DFT results

formula  space group  system  theory  remark  result
InGaZnO4  P2/m  pair made of antisite Ga on the Zn sublattice and Li incorporated on the Zn sublattice, Ga and Zn ordered in rows, charge +1, spin 1/2, about C1 symmetry, nucleus: Ga with 5 O at 1.87 to 2.12 Å, 1.92 Å from the atom with the most spin  r2SCAN on HSE06 geometries  the isotropic part lacks core polarization; in a test radical the isotropic part was over 25% off the all-electron value  Fermi contact term for ⁶⁹Ga -78.7 MHz; dipolar hyperfine coupling T(⁶⁹Ga) (A∥ = A_iso + 2T) -1.46 MHz
hydroxylated α-Al2O3(0001), with 15.3 bridging OH per nm²  -  surface O atom (bonded to H and 2 Al, and to Al of the adsorbate; donating an H bond to O; 0.2 Å above the adsorbate-free surface's top heavy atom) beside the adsorbed product of the step O-H* + AlMe3 → O-AlMe2* + CH4, coverage 0.73 per nm²  PBEsol ΔSCF on r2SCAN+rVV10 geometries  its lab check passed, but had no case like this; the product may have lower forms  O 1s binding energy (referenced to the vacuum level of the adsorbate-free surface, calibrated to one measured line) 536.67 eV; O 1s core-level shift with respect to the substrate line 2.33 eV
hydroxylated monoclinic HfO2(-111), with 2.3 terminal OH and 2.3 bridging OH per nm², after adding 3.1 HF per nm²  -  one impact of a neutral 25 eV Ar atom, incident along the normal, on a line that passes 0.31 Å from Hf 2.1 Å below the top and 1.68 Å from O 1.6 Å below the top, slab at 0 K, depths below the host's highest atom, negative above it  r2SCAN molecular dynamics  one trajectory, not a mean  potential energy change ΔV at 125.1 fs along the trajectory 8.11 eV; potential energy change ΔV at 287.1 fs along the trajectory 5.67 eV
NbAl3  I4/mmm  vanadium incorporated on the Al sublattice, lowest-energy inequivalent site, rich limits bounded by the elemental phases or spontaneous vacancy formation, competing compounds not considered  DFT-r2SCAN  not checked against measurements  heat of solution of bulk vanadium at the Nb-rich limit 0.58 eV; heat of solution of bulk vanadium at the Al-rich limit 1.22 eV